When TaPb2O4 in I4/mmm, #139 is calculated with DFT-PBEsol, the density of states within about 0.2 eV of the Fermi level is 0.374 states/eV per atom. When Ca2NiAu3Ga4 in P-4m2 (+3.6% biaxial strain in the (100) plane) is calculated with TASK (remark: doubtful), the density of states within about 0.2 eV of the Fermi level is 0.438 states/eV per atom. When BiInSe2 in P4/mmm, #123 is calculated with DFT-HSE06 (remark: doubtful), the density of states within about 0.2 eV of the Fermi level is 0.378 states/eV per atom and the mean Fermi velocity is 5.338 10⁵ m/s. When SrMnP in P4/nmm (at 1.5 GPa) is calculated with DFT-r2SCAN, the density of states within about 0.2 eV of the Fermi level is 0.460 states/eV per atom, the spin polarisation near the Fermi level is -51.70 % and the largest spin moment on one atom is 2.139 μB.